compound, space group, system, theory, remark, result
4H-SiC, P63mc, "Mg on Si's site next to Mg on Si's site, 4H polytype, charge -1, spin 3/2, on the hexagonal site of Si and the quasi-cubic site of Si, about C1 symmetry, nucleus: C with 3 Si at 1.85 to 1.87 Å and 1 Mg at 2.17 Å, 3.52 Å from the atom with the most spin", r2SCAN on HSE06 geometries, in a test radical the isotropic part was over 25% off the all-electron value, isotropic ¹³C hyperfine coupling a 25.9 MHz; axial ¹³C hyperfine coupling b (A∥ = a + 2b) 16.4 MHz
C, Fd-3m, "Ag on C's site, charge -1, spin 1, about C3v symmetry, nucleus: C with 3 C at 1.47 to 1.50 Å and 1 Ag at 1.90 Å, 1.9 Å from the atom with the most spin, mean of 3 alike", PBEsol on HSE06 geometries, -, isotropic ¹³C hyperfine coupling a 15.4 MHz; axial ¹³C hyperfine coupling b (A∥ = a + 2b) 19.5 MHz; net spin on the atom (in its Voronoi cell) 0.317 electrons